With DFT-r2SCAN, we obtain for an O atom (bonded to 2 In and 1 Ga; 3.50 Å from the defect) at an O vacancy (charge 0; the missing O was bonded to 2 In and 2 Ga; nearest metals In at 1.9 Å, Ga at 1.9 Å, Ga at 2.4 Å, In at 2.4 Å and In at 3.6 Å) in amorphous In-Ga-Zn oxide (In:Ga:Zn = 2:3:1) (remark: such values missed their lab check; a learned potential made the glass) a C_Q (e²qQ/h) of ¹⁷O of 4.69 MHz and a quadrupolar asymmetry parameter η_Q of 0.79.
With DFT-r2SCAN, we obtain for an O atom (bonded to 2 In and 2 Ga; 3.36 Å from the defect) at an O vacancy (charge +2; the missing O was bonded to 3 In and 1 Ga; nearest metals In at 2.4 Å, In at 2.5 Å, In at 2.5 Å, Ga at 2.5 Å and Ga at 3.2 Å) in amorphous In-Ga-Zn-O (In:Ga:Zn = 1:4:1) (remark: such values missed their lab check; a learned potential made the glass; includes a lasting rearrangement of the glass) a C_Q (e²qQ/h) of ¹⁷O of -2.52 MHz and a quadrupolar asymmetry parameter η_Q of 0.70.
With HSE06 on r²SCAN geometries, we obtain for an O atom (bonded to 3 Ga; 3.18 Å from the defect) at interstitial H (charge -1; as a hydroxyl; nearest metals Ga at 2.4 Å, Ga at 2.5 Å, Ga at 2.8 Å, Ga at 3.0 Å and Ga at 3.2 Å) in amorphous gallium-zinc oxide (5:1 Ga:Zn) (remark: such values missed their lab check; a learned potential made the glass; metals trap two of the electrons; includes a lasting rearrangement of the glass) a C_Q (e²qQ/h) of ¹⁷O of 5.63 MHz.
Calculations on an O atom (bonded to 2 Ga and 1 Zn at 1.84 to 2.10 Å) (the lower in coupling of 2 such) in amorphous gallium-zinc oxide (2:1 Ga:Zn) (quenched structure 6, no defects) with LAK on r²SCAN geometries (remark: such values missed their lab check; a learned potential made the glass) yield a C_Q (e²qQ/h) of ¹⁷O of 3.76 MHz.
Calculations on an O atom (bonded to 3 Ga at 1.86 to 2.20 Å) in amorphous indium-gallium oxide (1:5 In:Ga) (quenched structure 8, no defects) with LAK on r²SCAN geometries (remark: such values missed their lab check; a learned potential made the glass) yield a C_Q (e²qQ/h) of ¹⁷O of 3.15 MHz.
Calculations on an O atom (bonded to 2 In and 2 Ga at 1.85 to 2.33 Å) in amorphous In-Ga-Zn oxide (In:Ga:Zn = 3:1:1) (defect-free, quenched sample 8) with LAK on r²SCAN geometries (remark: such values missed their lab check; a learned potential made the glass) yield a C_Q (e²qQ/h) of ¹⁷O of 1.92 MHz.
Calculations on an O atom (neighbours Ga at 1.87 Å (which has 4 O), Zn at 1.90 Å (4 O), Zn at 2.03 Å (4 O); 3.64 Å from the defect) at an O vacancy (charge 0; the missing O was bonded to 1 Ga and 2 Zn; nearest metals Zn at 1.3 Å, Ga at 1.6 Å, Zn at 2.2 Å, Zn at 3.4 Å and Ga at 3.4 Å) in amorphous gallium-zinc oxide (1:2 Ga:Zn) with LAK on r²SCAN geometries (remark: such values missed their lab check; a learned potential made the glass) yield a C_Q (e²qQ/h) of ¹⁷O of 4.14 MHz and a quadrupolar asymmetry parameter η_Q of 0.50.
With LAK on r²SCAN geometries, we obtain for an O atom (bonded to 2 In and 1 Ga; to 3 In and 1 Ga without the defect; 3.07 Å from the defect) at an O vacancy with one H 3.7 Å away (charge -1; as H on metal; the missing O was bonded to 2 In and 1 Ga; the metals nearest to the vacant site are In at 2.0 Å, In at 2.0 Å, In at 3.4 Å, In at 3.4 Å and In at 3.5 Å) in amorphous indium-gallium oxide (3:1 In:Ga) (remark: such values missed their lab check; a learned potential made the glass; metals trap two of the electrons, and in HSE06 such forms are almost never as stable as charge +1) a C_Q (e²qQ/h) of ¹⁷O of 3.67 MHz.
With DFT-r2SCAN, we obtain for an O atom (bonded to 4 Zn; 3.40 Å from the defect) at interstitial H (charge -1; as H on metal; nearest metals Zn at 1.6 Å, Zn at 1.7 Å, Zn at 2.9 Å, Zn at 3.1 Å and Zn at 3.2 Å) in amorphous In-Ga-Zn-O (In:Ga:Zn = 1:3:6) (remark: such values missed their lab check; a learned potential made the glass; usually not the lowest form at this charge; includes a lasting rearrangement of the glass) a C_Q (e²qQ/h) of ¹⁷O of -2.44 MHz and a quadrupolar asymmetry parameter η_Q of 0.63.
Calculations on an O atom (bonded to 1 In, 2 Ga and 1 Zn at 1.95 to 2.18 Å) in amorphous In-Ga-Zn-O (In:Ga:Zn = 3:2:1) (quenched structure 3, no defects) with LAK on r²SCAN geometries (remark: such values missed their lab check; a learned potential made the glass) yield a C_Q (e²qQ/h) of ¹⁷O of -3.08 MHz.
Calculations on an O atom (bonded to 2 In and 1 Ga; 2.62 Å from the defect) at an O vacancy holding two H (charge 0; as two H on metals; the missing O was bonded to 4 In; nearest metals In at 2.1 Å, In at 2.2 Å, In at 2.5 Å, In at 2.5 Å and Ga at 3.6 Å) in amorphous In-Ga-Zn oxide (In:Ga:Zn = 3:1:2) with DFT-r2SCAN (remark: such values missed their lab check; a learned potential made the glass) yield a C_Q (e²qQ/h) of ¹⁷O of 5.13 MHz and a quadrupolar asymmetry parameter η_Q of 0.46.
With LAK on r²SCAN geometries, we obtain for an O atom (bonded to 3 In and 1 Zn at 2.01 to 2.25 Å) in amorphous In-Ga-Zn-O (In:Ga:Zn = 2:1:3) (quenched structure 4, no defects) (remark: such values missed their lab check; a learned potential made the glass) a C_Q (e²qQ/h) of ¹⁷O of -2.87 MHz.
Calculations on an O atom (bonded to 1 In and 3 Zn; 3.03 Å from the defect) at interstitial H (charge -1; as H on metal; nearest metals Zn at 1.7 Å, Zn at 1.7 Å, Zn at 1.9 Å, Zn at 3.1 Å and Zn at 3.2 Å) in amorphous indium-zinc oxide (1:5 In:Zn) with HSE06 on r²SCAN geometries (remark: such values missed their lab check; a learned potential made the glass; usually not the lowest form at this charge) yield a C_Q (e²qQ/h) of ¹⁷O of 1.79 MHz.
With DFT-r2SCAN, we obtain for an O atom (bonded to 2 In and 1 Ga; 3.83 Å from the defect) at interstitial H (charge +1; as a hydroxyl; nearest metals Ga at 2.4 Å, Zn at 2.6 Å, In at 3.0 Å, Ga at 3.1 Å and Zn at 3.3 Å) in amorphous In-Ga-Zn-O (In:Ga:Zn = 1:3:2) (remark: such values missed their lab check; a learned potential made the glass) a C_Q (e²qQ/h) of ¹⁷O of 5.61 MHz and a quadrupolar asymmetry parameter η_Q of 0.13.
With HSE06 on r²SCAN geometries, we obtain for an O atom (bonded to 3 In and 1 Ga; 2.42 Å from the defect) at interstitial H (charge +1; as a hydroxyl; nearest metals In at 2.6 Å, Ga at 2.6 Å, In at 2.7 Å, In at 2.8 Å and In at 3.5 Å) in amorphous In-Ga oxide (In:Ga = 2:1) (remark: such values missed their lab check; a learned potential made the glass) a C_Q (e²qQ/h) of ¹⁷O of 2.05 MHz.
With LAK on r²SCAN geometries, we obtain for an O atom (bonded to 1 In and 2 Ga at 1.83 to 2.31 Å) in amorphous InGaZnO4 (cooled at 3 K/ps) (defect-free, quenched sample 6) (remark: such values missed their lab check; a learned potential made the glass; the sign means little, as η is near 1) a C_Q (e²qQ/h) of ¹⁷O of -3.88 MHz.